Simulation summary

Within mBEEF, Mo_W (next to 6 Te) in W₂V₂S₅Te₃ (P3m1) (site fraction 1/6) is found to have a DOS near E<sub>F</sub> (about ±0.4 eV) of 0.234 states/eV per atom, a spin polarization near the Fermi level of 14.79 %, a net magnetic moment of the simulation cell (spin only) of 6.053 μ_B and a largest single-site spin moment (m<sub>max</sub>) of 1.293 μ_B.

Within PBEsol, NbCoCuIn (F-43m, cubic) is found to have a bulk modulus B of 180 GPa.

Within r2SCAN-L, neutral V<sub>O</sub> (site 3 of 4) in MgNiP<sub>2</sub>O<sub>7</sub> (C2, monoclinic) (relative to the pure elements, supercell of 33 atoms) (remark: doubtful: it includes the strain energy of another functional's geometry) is found to have a ΔE<sub>f</sub> of 4.04 eV.

Within r2SCAN, neutral V<sub>N</sub> (next to 1 Mo and 3 Nb) in Nb<sub>2</sub>MoAl<sub>3</sub>N<sub>6</sub> (P3m1, trigonal) (relative to the pure elements, supercell of 48 atoms) (remark: doubtful: the cells may differ in a second way, such as a distortion that only some of them made, so their differences needn't come from the stated change) is found to have a ΔE<sub>f</sub> of 0.89 eV.